DFT results

L12 TiPt₃ in No. 221 by DFT-r2SCAN → density 17.44 g/cm³, energy above competing phases -63 meV/atom, cohesive energy 6.35 eV/atom, states at Fermi level 0.25 per eV per atom
Sr₂Ti₂O₅Cl₂ in No. 139 by r2SCAN+rVV10 → density 3.91 g/cm³, energy above competing phases 83 meV/atom, cohesive energy 6.01 eV/atom